compound & symmetry & method & bulk modulus [GPa] \\
\hline
Mo9O26 & P2/c & r2SCAN & 98 \\
ZrW$_{7}$Si$_{16}$O$_{48}$ & C2 & r²SCAN+U & 108 \\
Fe$_{7}$Ge$_{3}$ & R$\bar{3}$m & PBEsol & 222 \\
RbEr(SeO$_{3}$)Cl$_{2}$ & P2$_{1}$/c & r2SCAN & 30 \\
Mg$_{4}$Te$_{3}$Se & Pmn2$_{1}$ & r²SCAN+rVV10 & 41 \\
YCu$_{5}$Si$_{3}$ & Pnma & r2SCAN & 135 \\
Au$_{2}$TiAl & Fm$\bar{3}$m & r2SCAN & 157 \\
HfRu3Ga2 & P-3m1 & r2SCAN & 220 \\
BaCuSn$_{3}$ & I4mm & r²SCAN+rVV10 & 56 \\
TbSe$_{2}$ & P2$_{1}$/c & r2SCAN & 76 \\
Sm$_{3}$Cu$_{4}$Ge$_{4}$ & Immm & r2SCAN & 103 \\
Cu7Si & Fm-3m & r2SCAN & 167 \\
CeCu6Si2 & P4/mmm & r2SCAN & 124 \\
Y$_{2}$TiN & Immm & r²SCAN+rVV10 & 82 \\
LiPd$_{6}$Ge & Fm$\bar{3}$m & r2SCAN & 158 \\
Hf$_{2}$Zr$_{2}$N$_{3}$ & C2/m & r²SCAN+rVV10 & 224 \\